1. bare C54-TiSi2(001), surface Ti atom (bonded to 7 Si, and to Cl and Al of the adsorbate; 0.1 Å above the adsorbate-free surface's top heavy atom) beside reacted AlCl3 (inserted into a surface bond), coverage 0.64 per nm²: PBEsol ΔSCF on r²SCAN+rVV10 geometries (remark: its lab check passed, but had no case like this; the thin slab distorts; the surface is metastable, as it has a lower form; other products may be lower) core-level Ti 2p3/2 binding-energy shift (relative to the substrate's own line) 0.57 eV
2. (111)-oriented TiN with O on every N site of the next growth layer and H attached to one of every three such O atoms, surface Ti atom (bonded to 2 O and 3 N, and to N of the adsorbate; 1.0 Å below the adsorbate-free surface's top heavy atom; one of 2 alike) beside adsorbed atomic N, adsorption density 1.08 nm⁻²: RPBE ΔSCF on r²SCAN+rVV10 geometries (remark: its lab check passed, but had no case like this; an idealized termination; a bond of the surface opens) core-level Ti 2p3/2 binding-energy shift (relative to the substrate's own line) 0.56 eV